We ran r2SCAN meta-GGA on Hf2ZnGa in P4/mmm and found that its reflectance (450 nm) is 48 %, its reflectance (550 nm) is 50 %, its reflectance (633 nm) is 51 % and its reflectance (650 nm) is 51 %. We ran r2SCAN meta-GGA on NaNpTe2O8 in P-1 and found that its mean Bader charge (Na) is 0.91 e, its mean Bader charge (Np) is 2.99 e, its mean Bader charge (Te) is 2.43 e and its mean Bader charge (O) is -1.09 e. We ran r2SCAN meta-GGA on V6BC3 in P21/m and found that its volume is 10.0 Å³/atom. When ordered Cs0.5K0.5C in Pnma is calculated with r2SCAN meta-GGA, the field gradient Vzz (Cs) is -3.92 ×10²¹ V/m², the field gradient's asymmetry (Cs) is 0.24, the quadrupole coupling size (Cs) is 0.325 MHz, the highest NQR line (Cs) is 0.069 MHz, the field gradient Vzz (K) is -1.22 ×10²¹ V/m² and the field gradient's asymmetry (K) is 0.54. When ordered Rb0.5K0.5Fe2S3 in Amm2 is calculated with r2SCAN meta-GGA, the formation energy is -0.92 eV/atom. We ran r2SCAN meta-GGA on Mg5CdS6 in C2/m and found that its electrons per atom (filled shells, Cd 4d) is 10, its band centre from the valence band top (filled shells, Cd 4d) is -7.74 eV, its electrons per atom (filled shells, S 3p) is 5.4 and its band centre from the valence band top (filled shells, S 3p) is -2.18 eV. We ran r²SCAN+U on KPuS2O8 in P-1 and found that its energy above hull is 0.0 meV/atom and its density is 4.99 g/cm³. We ran r²SCAN+rVV10 on K3BrCl2 in P-3m1 and found that its hole mass (in the ab plane) is 2.9 m_e. We ran HSE06 hybrid DFT on EuCaBr4 in P2/m and found that its calculated least direct gap is 3.33 eV. We ran r2SCAN meta-GGA on Ag3YCa in Cmcm and found that its plasma frequency is 4.31 eV, its rms Fermi velocity is 5.17 ×10⁵ m/s, its resistivity times mean free path is 15.2 ×10⁻¹⁶ Ω m², its lowest plasma frequency is 3.60 eV, its highest plasma frequency is 5.00 eV and its resistivity times mean free path along best axis is 11.6 ×10⁻¹⁶ Ω m². We ran r2SCAN meta-GGA on ordered Rb0.5K1.5O3 in R-3c and found that its quadrupole coupling size (K) is 3.50 MHz, its highest NQR line (K) is 1.82 MHz, its field gradient Vzz (O) is 25.3 ×10²¹ V/m², its field gradient's asymmetry (O) is 0.67, its quadrupole coupling size (O) is 15.6 MHz and its highest NQR line (O) is 4.37 MHz. We ran r²SCAN+rVV10 on CdTl2Br3F in Immm and found that its electron density of states mass is 1.3 m_e, its effective density of conduction states at 300 K is 3.8e+19 per cm³, its distance to the next conduction band is 0.82 eV, its hole mass is 0.67 m_e, its hole density of states mass is 1.1 m_e and its effective density of valence states at 300 K is 2.7e+19 per cm³. When BiGaPt2Ti2 in I-42d is calculated with r2SCAN meta-GGA, the electrons per atom (filled shells, Ga 4p) is 2.6, the band centre from the valence band top (filled shells, Ga 4p) is -2.50 eV, the electrons per atom (filled shells, Bi 6s) is 1.7, the band centre from the valence band top (filled shells, Bi 6s) is -11.64 eV, the electrons per atom (filled shells, Bi 6p) is 3.6 and the band centre from the valence band top (filled shells, Bi 6p) is -3.51 eV. When ordered Mg0.7Zn0.3 in C2/m is calculated with r2SCAN meta-GGA, the interband ε2 (3 eV) is 4.6 and the interband ε2 (5 eV) is 0.91. We ran r2SCAN meta-GGA on Au6PdSc in C2/m and found that its shear modulus is 30.0 GPa, its Young's modulus is 84.3 GPa, its Poisson ratio is 0.40, its density is 15.9 g/cm³, its hydrostatic bulk modulus is 147 GPa and its universal anisotropy index is 1.6. When IrCuTeO6 in P-31c is calculated with r2SCAN meta-GGA, the density is 7.92 g/cm³. We ran r²SCAN+rVV10 on GaBa2N in Pnma and found that its mean interband ε2 from 800 to 2500 nm is 16. When 2H-LaBr2 in P63/mmc is calculated with r²SCAN+rVV10, the mean Bader charge (La) is 1.43 e and the mean Bader charge (Br) is -0.71 e. When Mg3Cs2SiAs4 in C222 is calculated with r²SCAN + SOC, the valence spin splitting is 0.00 meV, the valence spin splitting coefficient α is 0.08 eV Å, the conduction spin splitting is 0.00 meV and the conduction spin splitting coefficient α is 0.09 eV Å. When SnNi9Si2 in P4/mmm is calculated with r2SCAN meta-GGA, the states at the Fermi level per eV per atom of its element (Ni 3d) is 0.52, the states at the Fermi level per eV per atom of its element (Sn 5s) is 0.001, the states at the Fermi level per eV per atom of its element (Sn 5p) is 0.079 and the states at the Fermi level per eV per atom of its element (Si 3p) is 0.073. We ran r2SCAN meta-GGA on Ga3CoSc4 in P4/mmm and found that its states at the Fermi level is 0.32 per eV per atom. When YPtAl4Ge2 in R-3m is calculated with r2SCAN meta-GGA, the states at Fermi level with spin-orbit coupling is 0.18 per eV per atom. When Ca3Ga2GeSi in Imm2 is calculated with r2SCAN meta-GGA, the electrons per atom (filled shells, Ge 4p) is 3.7, the band centre from the Fermi level (filled shells, Ge 4p) is -2.29 eV, the electrons per atom (filled shells, Si 3p) is 3.7 and the band centre from the Fermi level (filled shells, Si 3p) is -2.33 eV. When manganese(II) hexafluorotitanate in R-3 is calculated with r²SCAN+U shifted to the HSE06 gap, the refractive index at long wavelengths is 1.58, the electronic permittivity is 2.50, the refractive index at 589 nm is 1.61, the birefringence at long wavelengths is 0.009, the birefringence at 589 nm is 0.011 and the Abbe number is 25.